First-principles data

crystal; space group; method; remark; result
C5H4MgN2O5; P21; r²SCAN+rVV10 and r²SCAN; signs depend on the cell's orientation; "piezoelectric coefficient e14 0.06 C m⁻²; piezoelectric coefficient e16 -0.10 C m⁻²; piezoelectric coefficient e21 -0.04 C m⁻²; piezoelectric coefficient e22 -0.10 C m⁻²; piezoelectric coefficient e23 0.03 C m⁻²; piezoelectric coefficient e25 -0.02 C m⁻²"
Ga4GeSb2Se; I-42m; r²SCAN+rVV10 and r²SCAN; signs depend on the cell's orientation; "piezoelectric coefficient e14 0.37 C m⁻²; piezoelectric coefficient e36 0.35 C m⁻²"
SrGe3S4; Pm; r²SCAN; signs depend on the cell's orientation; "piezoelectric coefficient e11 -0.19 C m⁻²; piezoelectric coefficient e12 -0.35 C m⁻²; piezoelectric coefficient e13 -0.41 C m⁻²; piezoelectric coefficient e15 -0.10 C m⁻²; piezoelectric coefficient e24 0.10 C m⁻²; piezoelectric coefficient e26 -0.25 C m⁻²"
ZnSc2VO6; P1; r²SCAN+U and HSE06; signs depend on the cell's orientation; "piezoelectric coefficient e11 -0.28 C m⁻²; piezoelectric coefficient e12 -1.20 C m⁻²; piezoelectric coefficient e13 -0.72 C m⁻²; piezoelectric coefficient e14 0.43 C m⁻²; piezoelectric coefficient e15 -0.77 C m⁻²; piezoelectric coefficient e16 -0.23 C m⁻²"
Nb3O5; Cc; PBEsol+U; signs depend on the cell's orientation; "piezoelectric coefficient e31 0.33 C m⁻²; piezoelectric coefficient e32 0.23 C m⁻²; piezoelectric coefficient e33 0.23 C m⁻²; piezoelectric coefficient e35 0.22 C m⁻²"
SrCo(AsO4)(OH); P212121; r²SCAN+U and HSE06; signs depend on the cell's orientation; "piezoelectric coefficient e14 -0.07 C m⁻²; piezoelectric coefficient e25 -0.01 C m⁻²; piezoelectric coefficient e36 -0.13 C m⁻²"
tugtupite (Na4BeAlSi4O12Cl); -; r²SCAN; signs depend on the cell's orientation; "piezoelectric coefficient e14 0.18 C m⁻²; piezoelectric coefficient e15 -0.06 C m⁻²; piezoelectric coefficient e31 -0.12 C m⁻²; piezoelectric coefficient e36 0.17 C m⁻²"
Th3Bi4; I-43d; r²SCAN+rVV10 and r²SCAN; signs depend on the cell's orientation; piezoelectric coefficient e14 -0.29 C m⁻²
Ba2Ca2BiSbSe; I4mm; r²SCAN+rVV10 and r²SCAN; signs depend on the cell's orientation; "piezoelectric coefficient e15 -0.04 C m⁻²; piezoelectric coefficient e31 0.02 C m⁻²; piezoelectric coefficient e33 -0.09 C m⁻²"
MnSc2Se2S2; Cm; r²SCAN and PBEsol+U; signs depend on the cell's orientation; "piezoelectric coefficient e31 0.06 C m⁻²; piezoelectric coefficient e32 0.12 C m⁻²; piezoelectric coefficient e33 -0.04 C m⁻²; piezoelectric coefficient e35 -0.10 C m⁻²"
Mn2FeWO6; P1; r²SCAN+U and HSE06; signs depend on the cell's orientation; "piezoelectric coefficient e21 0.43 C m⁻²; piezoelectric coefficient e22 -0.19 C m⁻²; piezoelectric coefficient e23 0.22 C m⁻²; piezoelectric coefficient e24 -0.43 C m⁻²; piezoelectric coefficient e25 -0.15 C m⁻²; piezoelectric coefficient e26 0.27 C m⁻²"
MgCd4S5; R3m; r²SCAN+rVV10 and r²SCAN; signs depend on the cell's orientation; "piezoelectric coefficient e15 0.19 C m⁻²; piezoelectric coefficient e22 0.28 C m⁻²; piezoelectric coefficient e31 0.19 C m⁻²; piezoelectric coefficient e33 -0.40 C m⁻²"
Al9CrO12(BO3)2; P1; r²SCAN+U and HSE06; signs depend on the cell's orientation; "piezoelectric coefficient e11 0.02 C m⁻²; piezoelectric coefficient e12 -0.01 C m⁻²; piezoelectric coefficient e13 0.01 C m⁻²; piezoelectric coefficient e14 -0.01 C m⁻²; piezoelectric coefficient e15 0.01 C m⁻²; piezoelectric coefficient e16 0.03 C m⁻²"
HgBeTe2; Cm; r²SCAN+rVV10 and r²SCAN; signs depend on the cell's orientation; "piezoelectric coefficient e11 0.10 C m⁻²; piezoelectric coefficient e12 -0.04 C m⁻²; piezoelectric coefficient e13 -0.03 C m⁻²; piezoelectric coefficient e15 0.06 C m⁻²; piezoelectric coefficient e24 0.07 C m⁻²; piezoelectric coefficient e26 0.00 C m⁻²"
Tl2CdGeTe4; I-42m; r²SCAN+rVV10 and r²SCAN; signs depend on the cell's orientation; "piezoelectric coefficient e14 0.39 C m⁻²; piezoelectric coefficient e36 0.45 C m⁻²"
AgIn3P2Te2; P-4m2; r²SCAN+rVV10 and r²SCAN; signs depend on the cell's orientation; "piezoelectric coefficient e15 0.03 C m⁻²; piezoelectric coefficient e31 0.09 C m⁻²"
Pb2(BO3)Br; P321; r²SCAN; signs depend on the cell's orientation; "piezoelectric coefficient e11 0.04 C m⁻²; piezoelectric coefficient e14 -0.10 C m⁻²"
C24H20BRb; I-42m; r²SCAN+rVV10 and r²SCAN; signs depend on the cell's orientation; "piezoelectric coefficient e14 0.04 C m⁻²; piezoelectric coefficient e36 0.01 C m⁻²"
LiNbO3-type MgTiO3; R3c; r²SCAN; signs depend on the cell's orientation; "piezoelectric coefficient e15 2.28 C m⁻²; piezoelectric coefficient e22 0.90 C m⁻²; piezoelectric coefficient e31 0.55 C m⁻²; piezoelectric coefficient e33 2.03 C m⁻²"
La2AgAlS5; Cmc21; r²SCAN; signs depend on the cell's orientation; "piezoelectric coefficient e15 -0.05 C m⁻²; piezoelectric coefficient e24 0.33 C m⁻²; piezoelectric coefficient e31 -0.13 C m⁻²; piezoelectric coefficient e32 0.45 C m⁻²; piezoelectric coefficient e33 -0.17 C m⁻²"
IrSbTe; P213; r²SCAN; signs depend on the cell's orientation; piezoelectric coefficient e14 0.14 C m⁻²
SrIn(BF4)F2; P1; r²SCAN+rVV10 and r²SCAN; signs depend on the cell's orientation; "piezoelectric coefficient e11 0.44 C m⁻²; piezoelectric coefficient e12 0.21 C m⁻²; piezoelectric coefficient e13 0.03 C m⁻²; piezoelectric coefficient e14 0.01 C m⁻²; piezoelectric coefficient e15 0.06 C m⁻²; piezoelectric coefficient e16 0.15 C m⁻²"
AlAsS4; I222; r²SCAN+rVV10 and r²SCAN; signs depend on the cell's orientation; "piezoelectric coefficient e14 -0.02 C m⁻²; piezoelectric coefficient e25 -0.06 C m⁻²; piezoelectric coefficient e36 -0.04 C m⁻²"
Sr4Ru2O9; P321; r²SCAN and HSE06; signs depend on the cell's orientation; "piezoelectric coefficient e11 0.03 C m⁻²; piezoelectric coefficient e14 -0.05 C m⁻²"
MgMn5O7F; R3m; r²SCAN+U and HSE06; signs depend on the cell's orientation; "piezoelectric coefficient e15 -0.18 C m⁻²; piezoelectric coefficient e22 -0.07 C m⁻²; piezoelectric coefficient e31 -0.04 C m⁻²; piezoelectric coefficient e33 -0.18 C m⁻²"
BaAgB3S6; Cc; r²SCAN; signs depend on the cell's orientation; "piezoelectric coefficient e31 -0.13 C m⁻²; piezoelectric coefficient e32 -0.02 C m⁻²; piezoelectric coefficient e33 -0.01 C m⁻²; piezoelectric coefficient e35 -0.01 C m⁻²"
Sr2YAlTe5; Cmc21; r²SCAN+rVV10 and r²SCAN; signs depend on the cell's orientation; "piezoelectric coefficient e15 0.09 C m⁻²; piezoelectric coefficient e24 0.01 C m⁻²; piezoelectric coefficient e31 0.10 C m⁻²; piezoelectric coefficient e32 0.24 C m⁻²; piezoelectric coefficient e33 -0.05 C m⁻²"
PZT 75/25 (Pb4Zr3TiO12); P1; r²SCAN; signs depend on the cell's orientation; "piezoelectric coefficient e21 2.46 C m⁻²; piezoelectric coefficient e22 4.84 C m⁻²; piezoelectric coefficient e23 2.74 C m⁻²; piezoelectric coefficient e24 1.11 C m⁻²; piezoelectric coefficient e25 0.64 C m⁻²; piezoelectric coefficient e26 -0.46 C m⁻²"
InGa2As3; Cc; r²SCAN+rVV10 and r²SCAN; signs depend on the cell's orientation; "piezoelectric coefficient e11 -0.12 C m⁻²; piezoelectric coefficient e12 0.12 C m⁻²; piezoelectric coefficient e13 0.00 C m⁻²; piezoelectric coefficient e15 -0.09 C m⁻²; piezoelectric coefficient e24 -0.08 C m⁻²; piezoelectric coefficient e26 0.11 C m⁻²"
Yb4OCl6; P63mc; r²SCAN; signs depend on the cell's orientation; "piezoelectric coefficient e15 0.04 C m⁻²; piezoelectric coefficient e31 0.04 C m⁻²; piezoelectric coefficient e33 -0.11 C m⁻²"
C5H4MnN2O5; P21; r²SCAN+rVV10 and HSE06; signs depend on the cell's orientation; "piezoelectric coefficient e34 -0.03 C m⁻²; piezoelectric coefficient e36 0.03 C m⁻²"
Na3Ca3InP4; P63mc; r²SCAN; signs depend on the cell's orientation; "piezoelectric coefficient e15 0.13 C m⁻²; piezoelectric coefficient e31 0.31 C m⁻²; piezoelectric coefficient e33 -0.39 C m⁻²"